First-principles data

## Li2HfO3 (C2/c)
r²SCAN with spin–orbit coupling results
SOC-induced valence-band spin splitting: 0.00 meV
valence-band spin-splitting coefficient α: 0.00 eV Å
conduction band spin-splitting energy: 0.00 meV
linear spin-splitting coefficient of the conduction band: 0.00 eV Å